Simulation summary

| compound | method | remark | thermodynamic energy threshold E_thr at 0 K [eV] |
|---|---|---|---|
| gas-phase dissociative ionization e⁻ + Mo(NtBu)H2 → MoH2⁺ (rearranged) + NtBu + 2 e⁻ | PBE0-D3(BJ)//ωB97X-D3(BJ) | not checked against measurements | 11.38 |
| the gas-phase dissociative electron attachment e⁻ + W(NtBu)(NMe2) → W(NtBu)⁻ + NMe2 | PBE0-D3(BJ)//ωB97X-D3(BJ) | not checked against measurements; a ground state's spin is unsure | 2.96 |
| gas-phase dissociative ionization e⁻ + BCl3(PMe3) → BCl3⁺ + PMe3 + 2 e⁻ | B2GP-PLYP-D3(BJ)//ωB97X-D3(BJ) | not checked against measurements | 12.73 |
| the gas-phase dissociative ionization e⁻ + SiMe(OEt)2 → Si(OEt)2 + CH3⁺ + 2 e⁻ | ωB97M-V//ωB97X-D3(BJ) | not checked against measurements | 11.31 |
| SiCl₃⁺ + AlCl₂ + 2e⁻ fragmentation channel of gas-phase Al(SiCl₃)Cl₂ under electron impact | r²SCAN-D4//ωB97X-D3(BJ) | not checked against measurements | 10.71 |
| dissociative attachment process e + HfCl₄(OH₂) → Cl + HfCl₃(OH₂)⁻ in the gas phase | PBE0-D3(BJ)//ωB97X-D3(BJ) | not checked against measurements | 4.11 |
| gas-phase dissociative electron attachment e⁻ + CoEt(CO)3 → Co(CO)3 + C2H5⁻ | PBE0-D3(BJ)//ωB97X-D3(BJ) | not checked against measurements; the double hybrid and the other functionals disagree | 2.03 |
| the gas-phase dissociative ionization e⁻ + InPhCl2 → InPhCl + Cl⁺ + 2 e⁻ | r²SCAN-D4//ωB97X-D3(BJ) | not checked against measurements | 16.92 |